Task: estimate the RPBE//r2SCAN+rVV10 result for the removal of one surface atom as HfCl4(g) on amorphous HfO2 with 6.7 OH per nm², after replacing 5.0 OH per nm² by Cl (1.20 nm² cell) (remark: not checked against measurements; a rebuilt layer, which a real surface needn't reach; an upper bound; one patch of a glass that a learned potential made).
Answer: energy cost of removal at the easiest site found, with any ligands abstracted from the surface 3.20 eV

Task: estimate the DD-r2SCAN result for the Irᵢ defect in sapphire (Al₂O₃) (net spin moment: 1 μB for charge +2, 0 μB for charge +1) (remark: such values missed their lab check).
Answer: Franck–Condon shift dFC in charge state +2, from the geometry of charge state +1 2.05 eV, Huang–Rhys factor in charge state +2, starting from the geometry of charge state +1 69, effective phonon frequency ħΩ for charge state +2 in the +2/+1 configuration coordinate diagram 25 meV, Franck–Condon shift dFC in charge state +1, from the geometry of charge state +2 2.04 eV, Huang–Rhys factor in charge state +1, starting from the geometry of charge state +2 61 and effective phonon frequency ħΩ for charge state +1 in the +2/+1 configuration coordinate diagram 28 meV

Task: estimate the ωB97X-D3(BJ) result for gaseous Rh(allyl)(CO)⁻ (doublet, anion of: (allyl)(carbonyl)rhodium).
Answer: ZPE correction 2.092 eV

Q: What does r2SCAN+rVV10 on rescaled rev-vdW-DF2 geometries give for substitutional As at a site 4.2 Å below the Ru(0001) surface (remark: the same calculation in rev-vdW-DF2 missed its lab check on pure metals)?
A: The As-on-Ru defect formation energy E_f (chemical potentials: gas-phase AsH₃ − 3/2 H₂ for As, elemental solid for Ru) is 0.19 eV.

Task: estimate the r²SCAN result for polar o-ZrO₂ with 6.25% of the cations replaced by Ge (-2% biaxially strained (001) film, disorder represented by a single Zr₃₀Ge₂O₆₄ SQS, concerted polarization flip via Pbcm as the oxygens pass between cations from one side of their plane to the other) (remark: not checked against measurements).
Answer: activation barrier for ferroelectric switching 135.2 meV per formula unit, ΔE(reversed − initial), same dopant site occupancy 0.3 meV per formula unit and spontaneous polarisation along c, taken as half the switched charge 75.4 μC cm⁻²

Q: What does r2SCAN+rVV10 give for an S atom (in F3S, which has no bond to the surface; bonded to 3 F) of reacted SF6 (split into F3S (with no bond to the surface) and 3 × F (on Cu)) on bare Cu(111) (coverage 1.14 per nm²) (remark: other products may be lower)?
A: The bonded S–F distance is 1.56 Å and the vertical position with respect to the top non-H surface atom prior to adsorption is 2.8 Å.

Q: What does harmonic transition-state theory on r2SCAN+rVV10//rev-vdW-DF2 give for the reaction Al(C2H5)3* → Al(C2H5)2* + C2H5* on Al-terminated θ-CuAl2(001) precovered with 2.2 dmap per nm² (1.83 nm² cell, dmap: 1-dimethylamino-2-propoxide) (remark: the same calculation in rev-vdW-DF2 missed its lab check on clean surfaces' barriers; the layer rearranges into a higher form than its reference, and a lower one may exist; may be too fast, as any rise to the separated fragments isn't counted)?
A: The log10 of the reactive sticking coefficient at 300 °C, neglecting site blocking by the layer is -9.2.

Q: What does r2SCAN+rVV10//rev-vdW-DF2 give for the reaction MoO2(C2H5)I* + H* → MoO2I* + C2H6* on Mo(110) (remark: this method puts whole depositions too far uphill; a bond is so stretched that an adsorbate may be little more than its pieces)?
A: The reaction energy for separately adsorbed reactants and products is 0.40 eV.

Task: estimate the harmonic transition-state theory on optB88-vdW//rev-vdW-DF2 result for *CH₂CO → *CH₂C + *O over W(110) (remark: the same calculation in rev-vdW-DF2 missed its lab check on barriers).
Answer: log10 of the forward rate coefficient in s⁻¹ at 200 °C 10.4, log10 of the forward rate coefficient in s⁻¹ at 300 °C 11.0, log10 of the forward rate coefficient in s⁻¹ at 400 °C 11.4, 300 °C reverse rate constant per site at unit coverages, log10(k/s⁻¹) -3.6 and log10 of the reaction probability per incident gas molecule at 300 °C 0.0

Task: estimate the LAK ΔSCF on r2SCAN geometries result for an In atom (with a share of the trapped electrons; neighbours O at 2.21, 2.31 and 2.37 Å; nearest metal In at 3.52 Å; 2.91 Å from the defect) at interstitial H (charge -1; as a hydroxyl; nearest metals Ga at 2.4 Å, Zn at 2.7 Å, In at 2.7 Å, In at 2.9 Å and Ga at 2.9 Å) in InGaZnO₄ (amorphous, low density, 4.75 g/cm³) (remark: not checked against measurements; a learned potential made the glass; it may ionize in a larger cell; metals trap two of the electrons, and in HSE06 such forms are almost never as stable as charge +1; without the cell's charged background, about 0.2 eV higher per unit of positive charge).
Answer: In 3d binding energy relative to the average for indium in the defect-free film -1.05 eV

Q: What does a collision-limit estimate on CCSD(T)//PBE0-D3(BJ) with Lindemann falloff give for the gas-phase reaction SiH3CH2CHCH2 → SiH3CHCHCH2 + H (remark: not checked against measurements)?
A: The decadic logarithm of the maximum rate coefficient in s⁻¹ at 300 °C in 100 Pa of N₂ is -15.9.

Q: What does harmonic transition-state theory on r2SCAN+rVV10//rev-vdW-DF2 give for the surface step CCCC* ⟶ CCC* + C* on the silicon-terminated (112) facet of tetragonal WSi₂ (remark: the same calculation in rev-vdW-DF2 missed its lab check on barriers; the surface itself rearranges; the barrier may be too low, as DFT didn't follow the whole path; the barrier may be far too high, as the path may not begin at the reactant's lowest pose)?
A: The log10 of the forward rate coefficient in s⁻¹ at 200 °C is -1.9, the log10 of the forward rate coefficient in s⁻¹ at 300 °C is 0.9, the log10 of the forward rate coefficient in s⁻¹ at 400 °C is 2.9 and the 300 °C reverse rate constant per site at unit coverages, log10(k/s⁻¹) is 1.1.